Calculated properties

| Compound | Space group | Method | net magnetic moment μ [Bohr magnetons per atom] |
|---|---|---|---|
| VS<sub>2</sub> | P6<sub>3</sub>mc | r2SCAN+rVV10 | 0.00 |
| pyrochlore Y<sub>2</sub>V<sub>2</sub>O<sub>7</sub> | - | r2SCAN+U | 0.18 |